DFT results

| crystal | symmetry | case | expt. | theory | remark | result |
|---|---|---|---|---|---|---|
| Mg₂GeSiN₄ | P2₁ | Fe substituting for Si, 1-in-4 replacement | - | DFT (PBE) | doubtful: it includes the strain energy of another functional's geometry | substitutional energy 4.4 eV |
| Ni3Te2 | P21/m | (100) surface, 12.2 Å film | - | DFT-LDA | - | density of electronic states g(E) within roughly 0.2 eV on either side of the Fermi level 1.006 states/eV per atom |
| Mn₂NiO₃ | P3̄m1 | - | - | r²SCAN+rVV10 | - | maximum atom-resolved spin moment 4.120 Bohr magnetons |
| BaSrZrTiO₆ | Pmm2 | - | - | revPBE | doubtful | hole conductivity effective mass (directional harmonic mean) 1.335 m₀ |
| TaVO₅ | Pnma | neutral interstitial H, 28 atoms per supercell | - | r2SCAN meta-GGA | - | maximum change in position of a host atom 0.024 Å |
| fluorite-type Al₂Cu | - | - | Al2Cu (Al2Cu type, I4/mcm): band gap 0 eV (a metal, no gap) | DFT (PBEsol) | - | calculated band gap E_g 0.0 eV |
| alpha-alane (aluminum hydride) | - | (112̄0) slab, d_slab = 11.0 Å | - | DFT (PBE) | - | VBM depth below vacuum 6.6 eV |
| ordered AlAs₀.₅Sb₀.₅ | P3m1 | - | - | HSE06@PBE | - | calculated largest spacing between adjacent energy levels near the Fermi level 1.056 eV; calculated E_gap (HOMO-LUMO) 1.056 eV |